(11-20)-oriented La2RuSi surface (#160), 4.2 Å thick film; HSE; DOS near E_F (about ±0.2 eV): 0.721 states/eV per atom
(1 0 0)-oriented TaVSi surface (#129), 8.8 Å thick film; HSE; DOS near E_F (about ±0.2 eV): 0.475 states/eV per atom
(0 0 1)-oriented Zr4CuSe4S4 surface (#216), 5.2 Å thick film; GGA-PBEsol; DOS near E_F (about ±0.2 eV): 0.465 states/eV per atom
Pt7AlGe2 (#139); N12; DOS near E_F (about ±0.2 eV): 0.436 states/eV per atom